Computed values

Crystal & System & Theory & Remark & Change in vacuum level on adsorption (after minus before) [eV] \\
\hline
α-cristobalite SiO$_{2}$(101) surface with 4.9 single silanol groups per nm² & reacted HNCO (turned into CH2NO2 (with OH from the slab, on Si)), adsorbate coverage of 0.61 per nm² & r²SCAN on r²SCAN+rVV10 geometries & other products may be lower & -0.10 \\
Si(111) with a full monolayer of H, one bound to each top Si atom & reacted acetylacetone (enol) (turned into C5H9O2 (with H from the slab, on Si)), adsorbate coverage of 0.87 per nm² & r²SCAN on r²SCAN+rVV10 geometries & other products may be lower & -0.10 \\
bare, unpassivated (0001) surface of the α polymorph of Al$_{2}$O$_{3}$ & reacted ZrCp(NMe2)3 (split into C6H18N3Zr (on Al and O) and C5H5 (on Al)), adsorbate coverage of 0.73 per nm² & r²SCAN on r²SCAN+rVV10 geometries & other products may be lower & -0.16 \\
amorphous InGaZnO4 with 6.9 OH per nm² & reacted ClF3 (split into ClF2O (with O from the slab, on In) and F (on In)), coverage 0.86 per nm² & r²SCAN on r²SCAN+rVV10 geometries & one small patch, and a learned potential made the glass; the surface is metastable, as it has a lower form; other products may be lower & 0.85 \\
(0001) surface of β-Si$_{3}$N$_{4}$ with NH$_{2}$ and NH coverages of 6.0 and 6.0 nm⁻² & reacted SiCl2 (turned into Cl2H2NSi (with NH2 from the slab, on Si)), adsorbate coverage of 0.67 per nm² & r²SCAN on r²SCAN+rVV10 geometries & other products may be lower & 0.55 \\
hydroxylated anatase TiO2(001), with 4.7 terminal OH per nm² & adsorbed product of the step O-H* + InMe3 → O-InMe2* + CH4, coverage 0.78 per nm² & r²SCAN on r²SCAN+rVV10 geometries & the real surface's full reconstruction is left out; the product may have lower forms & -0.29 \\
hydroxylated monoclinic HfO$_{2}$ ($\bar{1}$11) facet with 2.3 terminal OH and 2.3 μ-OH groups per nm² & intact adsorbed aniline, adsorbate coverage of 0.76 per nm² & r²SCAN on r²SCAN+rVV10 geometries & - & -0.56 \\
hydroxyl-covered monoclinic ZrO$_{2}$($\bar{1}$11) with a bridging OH density of 4.5 × 10¹⁴ cm⁻² & reacted EtCOOH (split into C3H5O2 (on Zr) and H (on O)), adsorbate coverage of 0.75 per nm² & r²SCAN on r²SCAN+rVV10 geometries & other products may be lower & 0.01 \\